When KCaCO3F (P-6m2, no. 187) is calculated with DFT (PBEsol), the E_form is -2.5 eV atom⁻¹. When Ga4B3P7 (R3m, no. 160) is calculated with DFT-LDA (remark: doubtful: it includes the strain energy of another functional's geometry), the E_form is -0.2 eV atom⁻¹. When ScCo2Pb (Fm-3m) is calculated with DFT-LDA, the E_form is -0.2 eV atom⁻¹. We ran DFT (PBEsol) on CaSrSb (I4/mmm) and found that its E_form is -0.8 eV atom⁻¹. When AgAlB4 (P6/mmm, no. 191) is calculated with r2SCAN meta-GGA, the E_form is 0.2 eV atom⁻¹. When Na2IrNi (R3m, no. 160) is calculated with vdW-DF2, the E_form is 0.0 eV atom⁻¹. When CaAg2Se2 (P-3m1, no. 164) is calculated with HSE06 hybrid DFT, the E_form is -1.0 eV atom⁻¹. When Ti4GePN2 (P-6m2, no. 187) is calculated with r2SCAN meta-GGA, the E_form is -1.4 eV atom⁻¹. We ran LAK on In3O4I (P4/mmm) (remark: doubtful: it includes the strain energy of another functional's geometry) and found that its E_form is -1.5 eV atom⁻¹. When Ga3Al2N4Sb (Cm, no. 8) is calculated with DFT-LDA (remark: doubtful: it includes the strain energy of another functional's geometry), the E_form is -0.7 eV atom⁻¹. We ran DFT (PBEsol) on Ti3GeN4O2 (P1, no. 1) and found that its E_form is -1.5 eV atom⁻¹. When Nb2MoAu2 (I4/mmm, no. 139) is calculated with MACE-MPA-0 (machine-learned potential), the E_form is -0.1 eV atom⁻¹. When Al4PAs2Sb (P-42m, no. 111) is calculated with r2SCAN meta-GGA, the E_form is -0.5 eV atom⁻¹. When D022 VNi3 is calculated with HSE06 hybrid DFT, the E_form is -0.1 eV atom⁻¹. When InYO2 (P63/mmc) is calculated with DFT (PBEsol), the E_form is -1.7 eV atom⁻¹. When LiScAuTl (F-43m, no. 216) is calculated with DFT (PBEsol), the E_form is -0.5 eV atom⁻¹. When CsK3Au2Bi2 (Pm, no. 6) is calculated with DFT (PBEsol), the E_form is -0.4 eV atom⁻¹. We ran DFT (PBEsol) on Mg4Co3PtSb4 (P-43m, no. 215) and found that its E_form is -0.3 eV atom⁻¹. We ran DFT (PBEsol) on HfTiTe4 (Imm2) and found that its E_form is -0.5 eV atom⁻¹. We ran HSE06+D3(BJ) on InAl2S3 (C2/m, no. 12) and found that its E_form is -0.9 eV atom⁻¹. When RbIBr2 (P63/mmc, no. 194) is calculated with HSE06 hybrid DFT, the E_form is -1.1 eV atom⁻¹. When V2Rh (Fd-3m, no. 227) is calculated with PET-OMat-S (machine-learned potential), the E_form is -0.2 eV atom⁻¹. When Mg2Pb3S3Se2 (R-3m, no. 166) is calculated with TM, the E_form is -0.9 eV atom⁻¹. We ran r2SCAN+rVV10 on CsMg2Cd2P3 (R-3m, no. 166) and found that its E_form is -0.6 eV atom⁻¹. We ran DFT-LDA on TaAu2 (I4/mmm, no. 139) and found that its E_form is 0.0 eV atom⁻¹. We ran PET-OMAD-S (machine-learned potential) on Ca3Al2Se6 (R3, no. 146) and found that its E_form is -1.3 eV atom⁻¹. We ran DFT (PBEsol) on Ag2Tl (Cm) and found that its E_form is 0.1 eV atom⁻¹. We ran r2SCAN+rVV10 on Pt2GeO6 (C2/m, no. 12) and found that its E_form is -1.0 eV atom⁻¹. We ran r2SCAN meta-GGA on MgTl2Te4 (R-3m, no. 166) (remark: doubtful: it includes the strain energy of another functional's geometry) and found that its E_form is -0.4 eV atom⁻¹. When LaSbAs (P-6m2, no. 187) is calculated with optB88-vdW, the E_form is -0.7 eV atom⁻¹. We ran r2SCAN meta-GGA on Hf2VPt (Fm-3m, no. 225) and found that its E_form is -0.5 eV atom⁻¹. We ran r2SCAN+D3(BJ) on AgGaSn2 (P4/mmm) and found that its E_form is 0.2 eV atom⁻¹.